First-principles data

gaseous MoCp(OMe)2, name: (cyclopentadienyl)dimethoxomolybdenum / binary-encounter-Bethe (BEB) theory on Hartree-Fock orbitals with an ωB97M-V threshold (remark: not checked against measurements; its ionization threshold is unsure; Hartree-Fock's electronic state may differ from DFT's) / total cross section for ionization by electron impact at 8 eV: 0.293 Å² / total cross section for ionization by electron impact at 10 eV: 0.774 Å² / total cross section for ionization by electron impact at 12 eV: 1.87 Å² / total cross section for ionization by electron impact at 15 eV: 4.01 Å² / total cross section for ionization by electron impact at 20 eV: 8.67 Å² / total cross section for ionization by electron impact at 30 eV: 16.0 Å²
β-Si₃N₄(0001) with surface densities of 6.0 nm⁻² for NH₂ and 6.0 nm⁻² for NH, band of the symmetric N-H stretch of weakly hydrogen-bonded NH2 bonded to Si (4 modes per cell) at the reacting site before the step N-H* + Hf(MeCp)2Me(OMe) → N-Hf(MeCp)2(OMe)* + CH4, 1.5 nm² cell / PBEsol / average length of the bonds undergoing the stretching vibration: 1.023 angstrom